Computed values

Formula; Case; Method; Remark; Infrared intensity (per cell, summed over both in-plane directions) [km/mol]
hydroxylated (101) face of α-cristobalite SiO₂ with 4.9 OH nm⁻² present as single silanols; "band of the bend of CH bonded to two C and Ru (mixed with the C-C stretch of CH bonded to two C and Ru; the 3rd highest in wavenumber of 5 such; 2 modes per cell) at the reacting site before the step O-Ru(C5H5)* + H2O → O-Ru(OH)* + CpH (earlier: RuCp2 binds at O-H and loses Cp as CpH), A_cell = 1.6 nm²"; DFT-PBEsol; "not checked against measurements; rough, from few k-points"; 14